| compound | symmetry | system | theory | remark | result |
|---|---|---|---|---|---|
| orthorhombic V₄Ni₂P₃ | Amm2, #38 | (010) slab, film thickness 15.7 Å | HISS | - | D(E) averaged from about 0.2 eV below to about 0.2 eV above EF 0.297 states/eV per atom |
| tetragonal Ti₄FePd₃ | P4/mmm, #123 | (110) slab, film thickness 6.0 Å | HSE12s | - | D(E) averaged from about 0.2 eV below to about 0.2 eV above EF 0.436 states/eV per atom |
| orthorhombic La₂InGe | Amm2, #38 | (010) slab, film thickness 4.6 Å | HSEsol | doubtful | D(E) averaged from about 0.2 eV below to about 0.2 eV above EF 0.857 states/eV per atom |
| tetragonal ordered Ba₀.₅Ca₀.₅ | P4/nmm, #129 | (100) slab, film thickness 9.3 Å | r²SCAN+SOC | - | D(E) averaged from about 0.2 eV below to about 0.2 eV above EF 1.347 states/eV per atom |
| TiNb2B2 | P4/mbm | (100) surface, 12.2 Å film | mBEEF | - | D(E) averaged from about 0.2 eV below to about 0.2 eV above EF 0.766 states/eV per atom |
| CuSn₂ | - | (001) surface slab, thickness of about 12 Å, with substitution of the outermost Sn by Al | DFT-LDA | doubtful | D(E) averaged from about 0.2 eV below to about 0.2 eV above EF 0.493 states/eV per atom |
| orthorhombic Ti₃Ta | Imm2, #44 | - | rev-vdW-DF2 | - | D(E) averaged from about 0.2 eV below to about 0.2 eV above EF 1.291 states/eV per atom; average Fermi velocity 2.778 10⁵ m/s |
| hexagonal Zr₃PtPd₂Al₃ | P6̄2m, #189 | - | DFT-LDA | - | D(E) averaged from about 0.2 eV below to about 0.2 eV above EF 0.728 states/eV per atom |